First-principles data

Ca2PdH4 (calcium palladium hydride) in I4/mmm (temperature: 600, bands: hse06, doping: 20) was studied in r2SCAN's bands fitted to HSE06's (with spin-orbit coupling), where its bandgap of the input band structure (HSE06 with spin-orbit coupling, negative if the bands overlap) equals 0.61 eV.
Within DFT (r2SCAN), NaCu3Se2 (sodium copper selenide) in C2/m is found to have a volume per atom of 18.2 Å^3/atom.
NaHTe in R3m was studied in DFT (r2SCAN), where its electronic contribution to the dielectric constant from r2SCAN equals 4.20.
Within DFT (r2SCAN), Li8As2Te in Immm is found to have an enthalpy of formation of -0.89 eV atom⁻¹.
Mg2PbAs2 (magnesium lead arsenide) in P-3m1 was studied in r2SCAN+rVV10, where its volume per atom equals 24.3 Å^3/atom.
Within DFT (r2SCAN), La10Dy2Al3Sn in Pm (remark: 4f moments left out) is found to have a magnetization M of 0.00 μB/atom.
Within DFT (r2SCAN), Th3Tc2Ge3 in Cmcm is found to have a volume per atom of 21.9 Å^3/atom.
Within r2SCAN+rVV10, for the best-conducting or the mean polarisation, Ti2O3 (titanium(III) oxide) in P-4m2 is found to have a ħω at interband Im ε = 1 (best-conducting or mean polarization) of 0.35 eV.
Within r2SCAN+rVV10, PdBiPo in P213 is found to have a volume per atom of 26.2 Å^3/atom.
Sr2GeO4 (strontium orthogermanate) in Pna2_1 was studied in DFT (r2SCAN), where its volume per atom equals 15.1 Å^3/atom.
SnLaSbO6 in P312 (temperature: 300, carriers: electrons, doping: 19) was studied in r2SCAN's bands with HSE06's correction to the gap (without spin-orbit coupling), where its calculated E_g of the input bands equals 5.12 eV.
Within DFT (r2SCAN), Li2BeSiO4 (lithium beryllium silicate) in I-4 (remark: without LO-TO splitting) is found to have an ω_max(Γ) of 904 cm^-1.
sulvanite-type Cu3TaSe4 in P-43m was studied in r2SCAN+rVV10, where its magnetization M equals 0.00 μB/atom.
LiBaP in P63/mmc was studied in r2SCAN+rVV10, where its magnetization M equals 0.00 μB/atom.
Within DFT (r2SCAN), Cd3Si8C8 in P3m1 is found to have a volume per atom of 12.1 Å^3/atom.
Ti2SeS in P-6m2 was studied in DFT (r2SCAN), where its magnetization M equals 0.00 μB/atom.
NaO2H in Cm was studied in hybrid DFT (HSE06), where its clamped-ion dielectric permittivity ε(∞) equals 2.26, its min. optical phonon freq. (Γ point) equals 107 cm^-1 and its highest zone-centre vibrational frequency including the LO shift equals 3030 cm^-1.
Within r2SCAN, from the optical spectrum, LiCuSb (lithium copper antimonide) in P4/nmm is found to have an intraband plasma energy ħω_p of 5.44 eV.
RhPdH4 (rhodium palladium hydride) in P4/mmm was studied in DFT (PBEsol), where its smallest principal value of the phonon-limited resistivity tensor at 300 K equals 20.25 μΩ·cm, its ρ_max/ρ_min over crystal directions equals 1.04, its phonon-limited electrical resistivity at 77 K from the Ziman formula equals 3.31 μΩ·cm, its phonon-limited (1/ρ)(dρ/dT) at T = 300 K equals 0.47 % per K, its Drude scattering time τ at 300 K equals 8.4 fs and its unscreened plasma energy ħω_p calculated with the PBEsol functional equals 5.30 eV.
Li2SrGeO4 (lithium strontium germanate) in I-42m was studied in DFT (r2SCAN), where its shear modulus equals 51 GPa and its E equals 129 GPa.
Within DFT (PBEsol), intermetallic Ba2Cd in I4/mmm is found to have an electron-phonon-coupling-weighted log-average phonon energy of 6.7 meV, a clean-limit London penetration depth of 68 nm, an intrinsic coherence length ξ_0 of 1708 nm and a λ⟨ω²⟩ of 25 meV².
Within r2SCAN+rVV10, KNaAl2Te4 in I422 (remark: without LO-TO splitting) is found to have an ω_max(Γ) of 345 cm^-1.
Within DFT (r2SCAN), ZnTa2O6 (zinc tantalate) in P4_2/mnm is found to have a magnetization M of 0.00 μB/atom.
Within r2SCAN+rVV10, ZrBrCl in R3m is found to have a crystal density of 4.95 g/cm³, a signed distance to the hull of all other phases (positive above) of 10 meV atom⁻¹ and an energy of cohesion of 4.69 eV atom⁻¹.